Computed values

r2SCAN+rVV10 run on C16H14Cu2I2S2 in P-1 finished: C11 = 21.4 GPa, C12 = 8.3 GPa, C13 = 8.3 GPa, C22 = 27.3 GPa, C23 = 5.6 GPa, C33 = 27.0 GPa
r2SCAN+rVV10 run on C4H14Br2N2 in P21/c finished: C44 = 7.2 GPa, C55 = 6.1 GPa, C66 = 5.4 GPa, C15 = -0.6 GPa, C25 = -2.3 GPa, C35 = -2.2 GPa
r2SCAN meta-GGA run on YCu2O4 in C2/c finished: C44 = 67.8 GPa, C55 = 74.0 GPa, C66 = 72.3 GPa, C15 = -31.4 GPa, C25 = -3.4 GPa, C35 = 21.2 GPa
r2SCAN meta-GGA run on LaYPd4Ge2 in P-6m2 finished: C11 = 185 GPa, C12 = 99.7 GPa, C13 = 76.0 GPa, C33 = 111 GPa, C44 = 31.0 GPa
r2SCAN meta-GGA run on YMn4Ga4Al4 in I4/mmm finished: C11 = 202 GPa, C12 = 41.8 GPa, C13 = 29.2 GPa, C33 = 143 GPa, C44 = 72.7 GPa, C66 = 57.0 GPa
r2SCAN meta-GGA run on Ta2NbMn9 in P1 finished: C11 = 248 GPa, C12 = 31.0 GPa, C13 = 27.5 GPa, C22 = 232 GPa, C23 = 36.0 GPa, C33 = 236 GPa
r2SCAN meta-GGA run on CoBe5 in F-43m finished: C11 = 334 GPa, C12 = 64.3 GPa, C44 = 153 GPa
r2SCAN meta-GGA run on Mg2GaGe in P21/m finished: C46 = -10.9 GPa
r2SCAN meta-GGA run on MgS (magnesium sulfide) in P63mc finished: C11 = 90.6 GPa, C12 = 49.9 GPa, C13 = 40.4 GPa, C33 = 95.8 GPa, C44 = 19.0 GPa
r2SCAN+U+rVV10 run on FeGe2F6 in C2/c finished: C11 = 44.8 GPa, C12 = 22.1 GPa, C13 = 18.3 GPa, C22 = 55.8 GPa, C23 = 23.1 GPa, C33 = 52.1 GPa
r2SCAN meta-GGA run on Ni2IrZn8 in C2/m finished: C44 = 80.7 GPa, C55 = 27.6 GPa, C66 = 89.9 GPa, C15 = -6.7 GPa, C25 = 25.7 GPa, C35 = 6.8 GPa
r2SCAN meta-GGA run on D022 hafnium trialuminide finished: C11 = 205 GPa, C12 = 95.0 GPa, C13 = 50.5 GPa, C33 = 229 GPa, C44 = 102 GPa, C66 = 139 GPa
r2SCAN meta-GGA run on ScZnGa in Imm2 finished: C11 = 204 GPa, C12 = 50.3 GPa, C13 = 48.1 GPa, C22 = 128 GPa, C23 = 43.4 GPa, C33 = 185 GPa
r2SCAN meta-GGA run on Co2AgAl3 in P4/mmm finished: C11 = 243 GPa, C12 = 89.8 GPa, C13 = 106 GPa, C33 = 194 GPa, C44 = 94.6 GPa, C66 = 111 GPa
r2SCAN+U run on SrTi4O8 in P-1 finished: C44 = 19.7 GPa, C55 = 21.5 GPa, C66 = 86.3 GPa, C14 = -9.6 GPa, C15 = -1.2 GPa, C16 = 10.7 GPa
r2SCAN meta-GGA run on ScP5 in P21/m finished: C44 = 45.4 GPa, C55 = 50.3 GPa, C66 = 44.7 GPa, C15 = -8.3 GPa, C25 = 5.4 GPa, C35 = -12.9 GPa